First-principles data

r2SCAN run on tetragonal Co2 Cu2 Ni3 (1 0 0) surface [I4mm], thickness t = 6.1 Å finished: mean density of states in a window of roughly ±0.2 eV centred on EF = 0.759 states/eV per atom, degree of spin polarisation around EF = -58.78 %, highest spin magnetic moment among all atomic sites = 2.115 Bohr magnetons
r2SCAN run on C15 TiCo2 [Fd-3m], Hf substituting for Co, 1 in 16 finished: substitution energy = 0.94 eV
HISS run on GaSF [Pnnm] finished: electron effective mass m* = 0.36 mₑ
HSE06 run on orthorhombic S2 Sc2 Se1 (1 0 0) surface [Immm], thickness t = 14.9 Å finished: nearest-neighbor distance averaged over all atoms = 2.502 Å, slab thickness between the outermost nuclei = 13.43 Å, shortest nearest-neighbor distance = 2.362 Å
LDA run on tetragonal Bi1 Ca1 [P4/mmm] (remark: doubtful: it includes the strain energy of another functional's geometry) finished: formation energy from the elements = -0.80 eV per atom
r2SCAN run on tetragonal Al2 Ru1 [I4/mmm], Ag_Al center, on 1 of 18 sublattice sites (remark: doubtful) finished: substitution energy = 2.13 eV
HSE06 run on tetragonal Al1 Ge3 La2 Pt4 [P-4m2], V_Pt^× center (site 3 of 3), pure-element reservoirs, 30-atom supercell (remark: doubtful: it includes the strain energy of another functional's geometry) finished: energy of formation = 3.12 eV
HSE06 run on La2Au3Zn4Ga [P-4m2], In substituting for Zn (site 1 of 3), 1 in 16 finished: substitution energy = -0.19 eV
PET-OMat-S (machine-learned potential) run on monoclinic Bi1 S5 Sc3 Se1 [P21/m] finished: modulus of rigidity (Hill average) = 32.62 GPa, Young's modulus (Voigt–Reuss–Hill average) = 84.26 GPa, maximum zone-centre phonon frequency ω_max of the modelled cell = 336.5 cm^-1, formation energy referenced to the P21/m phases of Sc3BiS6 and Sc3BiSe6 = -1.511 meV per atom, Poisson's ratio from the Hill-averaged bulk and shear moduli = 0.291, polycrystalline longitudinal elastic wave velocity vl = 4.981 km s⁻¹
MACE-MPA-0+D3(BJ) (machine-learned potential) run on Ca5S4Se [C2/m] finished: modulus of rigidity (Hill average) = 40.13 GPa, Young's modulus (Voigt–Reuss–Hill average) = 98.01 GPa, Poisson's ratio from the Hill-averaged bulk and shear moduli = 0.221, polycrystalline longitudinal elastic wave velocity vl = 6.181 km s⁻¹, transverse sound velocity vt of the polycrystalline aggregate = 3.698 km s⁻¹, Debye temperature derived from elastic moduli = 428.0 K
r2SCAN run on rhombohedral Ca3 O6 Ru1 [R-3], V_O^× center (site 1 of 2), 40-atom supercell finished: total magnetization of the cell = 10 Bohr magnetons, highest spin magnetic moment among all atomic sites = 1.611 Bohr magnetons
r2SCAN+D3(BJ)-ATM run on tetragonal Ga2 S2 Te1 [I41md], P_S center, on 1 of 12 sublattice sites (remark: doubtful) finished: total magnetization of the cell = 0.333 Bohr magnetons, highest spin magnetic moment among all atomic sites = 0.070 Bohr magnetons
TM run on TiHf2TaSe8 [C2/m], Te substituting for Se (next to 1 Hf and 2 Ta), 1 in 24 finished: mean density of states in a window of roughly ±0.4 eV centred on EF = 0.365 states/eV per atom
PBEsol run on Rb2LaOsO6 [Fm-3m], (110) surface, 9.0 Å film finished: theoretical band-gap energy = 0.00 eV
LAK run on orthorhombic Be2 Hf1 [Cmmm] finished: mean density of states in a window of roughly ±0.4 eV centred on EF = 0.489 states/eV per atom
r2SCAN run on monoclinic Ge8 Si3 Sn1 [Cm] finished: unit-cell parameter a = 20.89 Å, length of lattice vector b = 4.027 Å, lattice parameter c = 6.965 Å